Calculated properties

According to DFT-HSE06, the (11-20) facet of Ta₂VC₂ (R-3m) (slab thickness = 7.7 Å) (remark: doubtful: it includes the strain energy of another functional's geometry) has a surface energy of 3.64 J/m2.